Calculated properties

r2SCAN+rVV10 on r2SCAN geometries run on Pt(111) without adsorbates, one impact of a neutral 6.8 eV Xe atom, incident at 30° from the normal, on a line that passes 0.68 Å from Pt at the top and 1.95 Å from Pt at the top, slab at 0 K, at the moment of the greatest force on the projectile (remark: not checked against measurements; one trajectory, not a mean) finished: potential energy relative to the slab at rest and the projectile at infinity = 3.79 eV
RPBE on r2SCAN geometries run on graphite(0001) slab, one impact of a neutral 48 eV Ar atom, incident along the normal, aimed at a point 0.1 Å from the highest C atom, on a line that passes 0.10 Å from C at the top and 1.36 Å from C at the top, slab at 0 K, at the moment of the greatest force on the projectile (remark: not checked against measurements; one trajectory, not a mean) finished: potential energy relative to the slab at rest and the projectile at infinity = 22.33 eV
r2SCAN run on W(100) without adsorbates, one impact of a neutral 15 eV He atom, incident along the normal, on a line that passes 1.87 Å from W at the top and 0.60 Å from W 1.5 Å below the top, slab at 0 K, at the moment of the greatest force on the projectile (remark: not checked against measurements; one trajectory, not a mean) finished: potential energy relative to the slab at rest and the projectile at infinity = 11.39 eV
r2SCAN+rVV10 on r2SCAN geometries run on rearranged form of amorphous SiO2 with F, one impact of a neutral 35 eV Ar atom, incident along the normal, aimed at a point 0.1 Å from the middle of the widest gap between the top atoms, on a line that passes 1.84 Å from F 0.5 Å below the top and 1.56 Å from O 1.2 Å below the top, slab at 0 K, at the moment of the greatest force on the projectile (remark: not checked against measurements; one trajectory, not a mean; a learned potential made the glass) finished: potential energy relative to the slab at rest and the projectile at infinity = 16.78 eV
r2SCAN run on clean Si(100)-p(2×2) with buckled dimers, one impact of a neutral 50 eV Ar atom, incident along the normal, on a line that passes 1.79 Å from Si at the top and 0.84 Å from Si 1.4 Å below the top, slab at 0 K, at the moment of the greatest force on the projectile (remark: not checked against measurements; one trajectory, not a mean) finished: potential energy relative to the slab at rest and the projectile at infinity = 15.59 eV
r2SCAN+rVV10 on r2SCAN geometries run on bare monoclinic HfO2(-111), one impact of a neutral 50 eV Ar atom, incident along the normal, on a line that passes 0.80 Å from O 1.2 Å below the top and 1.59 Å from Hf 1.2 Å below the top, slab at 0 K, at the moment of the greatest force on the projectile (remark: not checked against measurements; one trajectory, not a mean) finished: potential energy relative to the slab at rest and the projectile at infinity = 21.17 eV
RPBE on r2SCAN geometries run on Ru(0001) without adsorbates, one impact of a neutral 15 eV Ar atom, incident along the normal, aimed at a point 0.1 Å from the highest Ru atom, on a line that passes 0.10 Å from Ru at the top and 1.48 Å from Ru 2.0 Å below the top, slab at 0 K, at the moment of the greatest force on the projectile (remark: not checked against measurements; one trajectory, not a mean) finished: potential energy relative to the slab at rest and the projectile at infinity = 12.18 eV
PBEsol on r2SCAN geometries run on bare Si₀.₅Ge₀.₅(100)-p(2×2) with asymmetric dimers, one impact of a neutral 50 eV Ar atom, incident at 75° from the normal, on a line that passes 1.98 Å from Ge at the top and 1.95 Å from Si 0.9 Å below the top, slab at 0 K, at the moment of the greatest force on the projectile (remark: not checked against measurements; one trajectory, not a mean) finished: potential energy relative to the slab at rest and the projectile at infinity = 3.65 eV
r2SCAN+rVV10 on r2SCAN geometries run on monolayer of MoS2, one impact of a neutral 5 eV H atom, incident along the normal, on a line that passes 1.44 Å from S at the top and 1.89 Å from S at the top, slab at 0 K, at the moment of the greatest force on the projectile (remark: not checked against measurements; one trajectory, not a mean) finished: potential energy relative to the slab at rest and the projectile at infinity = 0.39 eV
r2SCAN+rVV10 on r2SCAN geometries run on Mo(110) without adsorbates, one impact of a neutral 25 eV Cl atom, incident along the normal, on a line that passes 0.87 Å from Mo at the top and 0.84 Å from Mo 2.1 Å below the top, slab at 0 K, at the moment of the greatest force on the projectile (remark: not checked against measurements; one trajectory, not a mean) finished: potential energy relative to the slab at rest and the projectile at infinity = 11.18 eV
RPBE on r2SCAN geometries run on adsorbate-free MgO(100), one impact of a neutral 35 eV Ar atom, incident along the normal, on a line that passes 1.09 Å from O at the top and 1.11 Å from Mg at the top, slab at 0 K, at the moment of the greatest force on the projectile (remark: not checked against measurements; one trajectory, not a mean) finished: potential energy relative to the slab at rest and the projectile at infinity = 15.16 eV
r2SCAN run on initially bare Cu(111), after adding 9.1 Cl per nm², one impact of a neutral 25 eV Ar atom, incident along the normal, aimed at a point 0.1 Å from the middle of the widest gap between the top atoms, on a line that passes 0.09 Å from Cu 0.5 Å below the top and 1.39 Å from Cu 2.5 Å below the top, slab at 0 K, at the moment of the greatest force on the projectile (remark: not checked against measurements; one trajectory, not a mean) finished: potential energy relative to the slab at rest and the projectile at infinity = 16.40 eV